DFT results

RuCoAl2 (space group P4/mmm)
functional: DFT-PBEsol
N(E) within ~0.2 eV of E$_F$: 0.569 states/eV per atom
Fermi-surface average of v$_F$: 3.838 10⁵ m/s
shear modulus (VRH average): 117.4 GPa
E$_{Hill}$: 295.4 GPa
second-order elastic constant C$_{11}$: 321.0 GPa
second-order elastic constant C$_{12}$: 135.8 GPa

AlB$_2$, (11$\bar{2}$0)-oriented film, ca. 8 Å thick, outermost aluminum exchanged for magnesium
functional: SCAN
N(E) within ~0.2 eV of E$_F$: 0.194 states/eV per atom

TaVC$_2$ (space group P4/mmm, no. 123), (110) surface, film 8.7 angstroms in thickness
functional: DFT-PBEsol
N(E) within ~0.2 eV of E$_F$: 0.525 states/eV per atom

NbSiAs (space group P4/nmm, no. 129), (100) surface, film 10.4 angstroms in thickness
functional: DFT-PBE
N(E) within ~0.2 eV of E$_F$: 0.410 states/eV per atom

ordered W$_{0.25}$Mo$_{0.75}$ (space group Cmmm, no. 65), (010) surface, film 8.9 angstroms in thickness
functional: DFT-PBEsol
remark: doubtful
N(E) within ~0.2 eV of E$_F$: 0.849 states/eV per atom

costibite CoSbS
functional: DFT (LDA)
N(E) within ~0.2 eV of E$_F$: 0.200 states/eV per atom

Pt$_2$Rh, (0001)-oriented film, parent-cubic {111} orientation, with a thickness of about 14 Å
functional: DFT (LDA)
N(E) within ~0.2 eV of E$_F$: 2.065 states/eV per atom

B1 CdTe, (110) surface, film 12.9 angstroms in thickness
functional: DFT-PBE
N(E) within ~0.2 eV of E$_F$: 0.311 states/eV per atom

IrCo2Ni, (100) film, about 10 Å thick ({100} on the underlying tetragonal axes), with Pt for the outermost Co
functional: DFT-PBEsol
N(E) within ~0.2 eV of E$_F$: 1.390 states/eV per atom
spin polarisation near the Fermi level: -32.43 %
largest atomic spin magnetic moment: 1.838 μ_B

Al, (001)-oriented film, ca. 10 Å thick, outermost aluminum exchanged for nickel
functional: DFT (LDA)
remark: doubtful
N(E) within ~0.2 eV of E$_F$: 0.489 states/eV per atom

Hf$_3$Si$_2$ (space group P4/mbm, no. 127), (100) surface, film 14.0 angstroms in thickness
functional: DFT (LDA)
N(E) within ~0.2 eV of E$_F$: 0.869 states/eV per atom

CoAl$_4$ (space group I4/m, no. 87), (001) surface, film 7.5 angstroms in thickness
functional: DFT (LDA)
remark: doubtful
N(E) within ~0.2 eV of E$_F$: 0.486 states/eV per atom

ordered Ta$_{0.5}$Nb$_{0.5}$C (space group R$\bar{3}$m, no. 166)
functional: WC
N(E) within ~0.2 eV of E$_F$: 0.343 states/eV per atom
Fermi-surface average of v$_F$: 7.345 10⁵ m/s

ordered W$_{0.5}$Mo$_{0.5}$ (space group Imma, no. 74), (001) surface, film 17.8 angstroms in thickness
functional: DFT (r2SCAN)
N(E) within ~0.2 eV of E$_F$: 0.569 states/eV per atom

AlCu (space group C2/m, no. 12), (001) surface, film 13.0 angstroms in thickness
functional: DFT-PBE
N(E) within ~0.2 eV of E$_F$: 0.262 states/eV per atom

NiSi2 (space group Fm-3m), (111) surface, 15.6 Å film
functional: DFT-PBE
N(E) within ~0.2 eV of E$_F$: 0.316 states/eV per atom

ordered NbS$_{1.5}$Te$_{0.5}$ (space group Pmn2$_1$, no. 31), two-dimensional crystal, 4L
functional: DFT-PBEsol
N(E) within ~0.2 eV of E$_F$: 0.748 states/eV per atom

MoCo$_2$B$_4$ (space group Immm, no. 71), (001) surface, film 6.2 angstroms in thickness
functional: DFT (LDA)
N(E) within ~0.2 eV of E$_F$: 0.635 states/eV per atom

CaMg, (11$\bar{2}$0)-oriented film, roughly 7 Å in thickness, a {110} face of the cubic parent, outermost calcium substituted with strontium
functional: DFT-PBE
N(E) within ~0.2 eV of E$_F$: 1.011 states/eV per atom

FeB-type TiSi, (100) surface, film 9.7 angstroms in thickness
functional: DFT (r2SCAN)
N(E) within ~0.2 eV of E$_F$: 0.501 states/eV per atom

MnFe$_3$ (space group Cmmm, no. 65), (010) surface, film 3.9 angstroms in thickness
functional: PW91
remark: doubtful
N(E) within ~0.2 eV of E$_F$: 0.970 states/eV per atom
spin polarisation near the Fermi level: -16.94 %
largest atomic spin magnetic moment: 2.448 μ_B

L10 AuCu (space group P4/mmm), (110) surface, 8.1 Å film
functional: DFT (LDA)
N(E) within ~0.2 eV of E$_F$: 0.319 states/eV per atom

C11b NbSi$_2$ (space group I4/mmm, no. 139), (001) surface, film 4.1 angstroms in thickness
functional: DFT (LDA)
N(E) within ~0.2 eV of E$_F$: 0.776 states/eV per atom

α-W
functional: WC
N(E) within ~0.2 eV of E$_F$: 0.468 states/eV per atom
Fermi-surface average of v$_F$: 8.275 10⁵ m/s